At the HSE06 level, AgLaPb (P6_3mc) shows a calculated energy band gap of 0.00 eV.
According to DSH, F3O4SbSn3 (R3) has a calculated energy band gap of 4.58 eV.
According to HSEsol, ε-Co3N has a calculated energy band gap of 0.00 eV.
According to LDA (VWN), IrNb5 (Cmmm) (at 8 gigapascals) has a calculated energy band gap of 0.00 eV.